| Crystal | Space group | Method | Enthalpy of mixing ΔH_mix from the I-4 end members ZrSnSe4 and HfSnSe4 [meV atom⁻¹] |
|---|---|---|---|
| ordered Hf0.5Zr0.5SnSe4 | C2 | GGA-PBEsol | 0.021 |